According to GGA-PBEsol, InAl2P2Sb [No. 119] has a hole mass (harmonic mean over directions) of 0.207 m_e, a shear modulus (Hill average) of 34.99 GPa, a Young's modulus (Hill average) of 89.47 GPa, an elastic constant C11 of 122.2 GPa and an elastic constant C12 of 28.77 GPa.
According to vdW-DF-cx, Pb2Zn4S5Se [No. 160] has a hole mass (harmonic mean over directions) of 0.592 m_e.
According to r²SCAN, NaLiHgSiSe4 [No. 82] has a hole mass (harmonic mean over directions) of 1.223 m_e, a highest zone-centre vibration of the computed cell of 429.7 cm⁻¹ and an energy of mixing from Li2HgSiSe4 and Na2HgSiSe4 in the I-42m structure of 10.87 meV/atom.
At the GGA-PBEsol level, Sr2LaTaO6 [No. 12] shows a hole mass (harmonic mean over directions) of 3.239 m_e, a shear modulus (Hill average) of 47.93 GPa, a Young's modulus (Hill average) of 128.4 GPa, a highest zone-centre vibration of the computed cell of 766.5 cm⁻¹, a Poisson's ratio (Hill average) of 0.339 and a longitudinal speed of sound in a polycrystal of 5.474 km/s.
At the r²SCAN level, Li6YLuAs4 [C2/m] shows a hole mass (harmonic mean over directions) of 0.280 m_e, a highest zone-centre vibration of the computed cell of 468.9 cm⁻¹ and an energy of mixing from Li3YAs2 and Li3LuAs2 in the P-3m1 structure of 1.159 meV/atom.
According to r2SCAN+D3(BJ), Sb2OSTe [No. 12] has a hole mass (harmonic mean over directions) of 0.341 m_e and a highest zone-centre vibration of the computed cell of 580.9 cm⁻¹.
According to LDA, Ca3PBr3 [No. 221] has a hole mass (harmonic mean over directions) of 0.333 m_e, a shear modulus (Hill average) of 27.76 GPa, a Young's modulus (Hill average) of 69.72 GPa, an elastic constant C11 of 116.1 GPa and an elastic constant C12 of 13.32 GPa.
According to GGA-PBEsol, NaCdCl3 [No. 221] (remark: doubtful) has a hole mass (harmonic mean over directions) of 0.534 m_e.
According to GGA-PBEsol, Rb2LiInBr2Cl4 [P-1] (remark: doubtful) has a hole mass (harmonic mean over directions) of 1.440 m_e.
According to vdW-DF-C09, GaNbO4 [No. 63] has a hole mass (harmonic mean over directions) of 1.473 m_e.
At the mBJ level, Na2CdSTe [P3m1] shows a hole mass (harmonic mean over directions) of 0.508 m_e.
According to r2SCAN+D3(BJ), HfSn2S4Se2 [P-3m1] has a hole mass (harmonic mean over directions) of 0.513 m_e.